Computed values

Crystal; Space group; Method; Remark; Effective mass of electrons [m₀]
Hg2Zn3S2Se3; R3m; r2SCAN+rVV10; -; 0.07
In3PAs2; Imm2; r2SCAN meta-GGA; -; 0.03
ScInN2; R-3m; mTASK; -; 0.72
SnPbScI7; Cm; TASK; doubtful; 1.61
TlZnF3; Pm-3m; GGA-PBEsol; -; 0.52
Zn6Se5O; Pm; r2SCAN meta-GGA; -; 0.12
Na2HfCl2Br4; C2/m; MVS; doubtful; 1.86
AlSnTe3; P-31m; r2SCAN+rVV10; doubtful; 0.11
In5Sb3As2; C2; HISS; -; 0.04
KB2BiO6; R-3; GGA-PBEsol; -; 1.03
NaHg2AlS4; I-42m; r2SCAN meta-GGA; -; 0.18
CsLi2As; R-3m; GGA-PBEsol; -; 0.20